Calculated properties

HfTi3C2N2 (Pmmm, #47), Vac_N^{×} defect (next to 2 Hf and 4 Ti), 32-atom cell, μi = μi(pure element)
functional: rev-vdW-DF2
remark: doubtful: it includes the strain energy of another functional's geometry
formation enthalpy: 3.2 eV

Zr2NbPt9 (P4/mmm), neutral Pt vacancy (site 3 of 4), 24-atom cell, from the pure elements
functional: PBEsol
formation enthalpy: 2.3 eV

NbCr2Pd9 (P4/mmm), neutral Pd-on-Nb antisite, 48-atom cell, from the pure elements
functional: r2SCAN+rVV10
remark: doubtful: it includes the strain energy of another functional's geometry
formation enthalpy: 1.9 eV

CrAuF6 (R-3, #148), Vac_Cr^{×} defect, 32-atom cell, μi = μi(pure element)
functional: PBEsol
formation enthalpy: 8.2 eV

Ba3Au2Ge4 (C2/m, #12), Vac_Ge^{×} defect (next to 2 Au and 1 Ge), 27-atom cell, μi = μi(pure element)
functional: r²SCAN
formation enthalpy: 1.6 eV

AlOCl, Vac_Cl^{×} defect in a sheet, 24-atom cell, μi = μi(pure element)
functional: MS2
remark: doubtful: it includes the strain energy of another functional's geometry
formation enthalpy: 3.7 eV

Hf4FeZn3 (P4/mmm, #123), Vac_Hf^{×} defect (14-fold site), 32-atom cell, μi = μi(pure element)
functional: r²SCAN
remark: doubtful: it includes the strain energy of another functional's geometry
formation enthalpy: 2.6 eV

Zr3TiMoC5 (Cm, #8), Vac_C^{×} defect (site 2 of 5), 30-atom cell, μi = μi(pure element)
functional: r2SCAN+D3(BJ)-ATM
formation enthalpy: 1.2 eV

CaZrIr2 (P4/mmm), neutral Zr-on-Ir antisite, 32-atom cell, from the pure elements
functional: PET-OMat-S (machine-learned potential)
formation enthalpy: 2.3 eV

WFePd6 (P4/mmm), neutral Pd-on-Fe antisite, 32-atom cell, from the pure elements
functional: PET-OMat-S (machine-learned potential)
formation enthalpy: -0.4 eV

CsZn4P2As (P4/mmm, #123), Vac_As^{×} defect, 32-atom cell, μi = μi(pure element)
functional: HSE06
remark: doubtful: it includes the strain energy of another functional's geometry
formation enthalpy: 2.1 eV

PdAg2F5 (P-1, #2), Vac_Pd^{×} defect, 32-atom cell, μi = μi(pure element)
functional: r2SCAN+D3(BJ)-ATM
formation enthalpy: 2.5 eV

Ir5Ge7 (I4mm, #107), Vac_Ge^{×} defect (site 1 of 3), Ge-rich environment, 36 atoms per supercell
functional: PET-MAD-S 1.6 (machine-learned potential)
formation enthalpy: 2.3 eV

Cs2PdAuO4 (Amm2, #38), Cs_i^{×} defect, 32-atom cell, μi = μi(pure element)
functional: r2SCAN+SOC
remark: doubtful: it includes the strain energy of another functional's geometry
formation enthalpy: -2.1 eV

HfGa2 (Cmmm), neutral Hf-on-Ga antisite (site 3 of 3), 36-atom cell, Hf-rich
functional: PBEsol
formation enthalpy: 0.4 eV

MgTaRuCo (F-43m), neutral Co-on-Mg antisite, 32-atom cell, from the pure elements
functional: r²SCAN
remark: doubtful: it includes the strain energy of another functional's geometry
formation enthalpy: 0.7 eV

RuIrCu2Al8 (P422, #89), Vac_Cu^{×} defect (next to 8 Al and 2 Ir), 48-atom cell, μi = μi(pure element)
functional: PBEsol
formation enthalpy: 1.2 eV

V2Te3 (R-3c, #167), Te_i^{×} defect, Te-rich environment, 30 atoms per supercell
functional: r²SCAN
formation enthalpy: 2.4 eV

RuPt14Pd (P4/mmm), neutral Pt vacancy (site 1 of 5), 32-atom cell, from the pure elements
functional: r²SCAN
formation enthalpy: 0.4 eV

Nb2In (I4/mmm, #139), Vac_Nb^{×} defect, Nb-rich environment, 27 atoms per supercell
functional: PBEsol
formation enthalpy: 2.3 eV

Ti4Co7Ge6 (Im-3m, #229), Vac_Co^{×} defect (4-fold site), 34-atom cell, μi = μi(pure element)
functional: LDA
remark: doubtful: it includes the strain energy of another functional's geometry
formation enthalpy: 1.8 eV

SrLa2InN (P4/mmm), neutral N vacancy, 30-atom cell, from the pure elements
functional: SevenNet-0 (machine-learned potential)
formation enthalpy: 2.8 eV

La5Si2Sb (Fmmm, #69), Sb_Si^{×} defect (site 2 of 2), 32-atom cell, μi = μi(pure element)
functional: r2SCAN+SOC
remark: doubtful: it includes the strain energy of another functional's geometry
formation enthalpy: -0.9 eV

ZrAuCu4 (F-43m, #216), Au_Cu^{×} defect, 24-atom cell, μi = μi(pure element)
functional: vdW-DF2
formation enthalpy: 0.2 eV

ScHf2Al9 (P4/mmm, #123), B_i^{×} defect, 24-atom cell, μi = μi(pure element)
functional: HSE06
remark: doubtful: it includes the strain energy of another functional's geometry
formation enthalpy: 1.4 eV

Mg12AuIn3 (P4/mmm), neutral Mg vacancy (site 2 of 5), 32-atom cell, from the pure elements
functional: HSE06
remark: doubtful: it includes the strain energy of another functional's geometry
formation enthalpy: 0.7 eV

Ca2Pt4GaSn3 (P-4m2, #115), H_i^{×} defect, 30-atom cell, μi = μi(pure element)
functional: PBEsol
formation enthalpy: 0.0 eV

In4Ga3P6As (Cm, #8), Vac_In^{×} defect (site 2 of 4), 42-atom cell, μi = μi(pure element)
functional: OFR2
remark: doubtful: it includes the strain energy of another functional's geometry
formation enthalpy: 2.9 eV

Zn4SSe3 (P3m1), neutral Se vacancy (site 3 of 3), 32-atom cell, from the pure elements
functional: LDA
remark: doubtful: it includes the strain energy of another functional's geometry
formation enthalpy: 4.1 eV

Sn2SiGe2 (P1, #1), Sn_i^{×} defect, 30-atom cell, μi = μi(pure element)
functional: optB88-vdW
remark: doubtful: it includes the strain energy of another functional's geometry
formation enthalpy: 2.8 eV

Mg5Pt3 (P-1, #2), Vac_Mg^{×} defect (site 2 of 3), Pt-rich environment, 32 atoms per supercell
functional: SOGGA
remark: doubtful: it includes the strain energy of another functional's geometry
formation enthalpy: 1.4 eV

InAuCuBi (P3m1), neutral C interstitial, 36-atom cell, from the pure elements
functional: MACE-MPA-0 (machine-learned potential)
formation enthalpy: 3.4 eV